DFT results

4H-SiC (space group P63mc), interstitial Fe, in its lowest form at each charge | DD-r2SCAN (remark: not checked against measurements) | charge-state +1 relaxation volume, Fermi level pinned to the valence band edge 9.4 Å³ | relaxation volume of the defect with charge +1, electron chemical potential at the CBM 9.8 Å³ | change in formation energy per unit tensile biaxial strain in the (001) plane for charge state +1 with the Fermi level at the valence band maximum -309 meV/% | ∂E_form/∂ε for [100] uniaxial loading with free lateral relaxation, tensile strain positive, charge +1, Fermi energy at the VBM -123 meV/%
hydroxylated monoclinic ZrO2(-111) facet bearing 4.5 bridging OH groups per square nanometer, inhibitor layer of aniline (bound by aniline + OH* → C6H6N* + H2O), surface cell area 1.33 nm² | r2SCAN+rVV10 (remark: this method missed its lab check on layers' densities and losses) | reaction energy per additional molecule on increasing the coverage from 0 to 0.8 nm⁻² 0.06 eV | reaction energy per additional molecule on increasing the coverage from 0.8 to 1.5 nm⁻² -0.02 eV | reaction energy per additional molecule on increasing the coverage from 1.5 to 2.3 nm⁻² -0.01 eV | reaction energy per additional molecule on increasing the coverage from 2.3 to 3 nm⁻² 0.58 eV
molecular O2 at an interstitial site in a-InGaZnO4 generated with a cooling rate of 3 K/ps | HISS (remark: a learned potential made the glass; not checked against measurements, and a related check on crystals missed) | standard deviation over sites beside voids of the effective correlation energy U 0.28 eV
amorphous In-Ga-Zn oxide (In:Ga:Zn = 1:1:2), O atom (neighbours Ga at 1.88 Å (which has 4 O), Zn at 2.06 Å (4 O), In at 2.15 Å (6 O), In at 2.44 Å (6 O)), defect-free, quenched sample 5 | HSE06 ΔSCF on r2SCAN geometries (remark: not checked against measurements; a learned potential made the glass) | O 1s XPS binding energy shift vs. the mean over O atoms in the defect-free film 0.12 eV
adsorbate-free Rh(111), Ga atom (in CH3Ga; bonded to C, and to 3 Rh of the surface) of reacted GaMe3 (split into CH3Ga (on Rh) and 2 × CH3 (on Rh)), adsorption density 1.01 nm⁻² | PBEsol ΔSCF on r2SCAN+rVV10 geometries (remark: its lab check passed, but had no case like this; its calibration, in a metal, may not carry over; other products may be lower) | Ga 2p3/2 core-electron binding energy (CEBE) from EF on a scale anchored to one measured line 1116.10 eV
nitrogen vacancy near the Al2O3/Al0.25Ga0.75N(0001) interface, 6.1-Å depth in Al0.25Ga0.75N relative to interface 2, (000-1) (N-polar) Al0.25Ga0.75N face adjoining Al2O3, bonded to 1 Al plus 3 Ga atoms | HSE06 (remark: one site in one model) | net spin moment, q = -1 0.00 μ_B | shortest Al-Ga distance across the vacancy in charge state -1 2.68 angstrom
oxygen vacancy near the a-HfO2/a-In3GaZn2O8 interface, 1.2 Å into the amorphous HfO2 from interface 2, total charge +1, reaction: H in the O vacancy → the vacancy + H on a nearby anion | r²SCAN (remark: one path at one site in one model; not checked against measurements) | forward energy barrier 1.69 eV
adsorbed SiCl4 on alpha-quartz SiO2(0001), 9.7 geminal SiOH/nm², undissociated, 0.70 molecules/nm² | RPA+rSE@PBEsol//r2SCAN+rVV10 (remark: not checked against measurements) | adsorption energy E_ads (negative = exothermic) -0.33 eV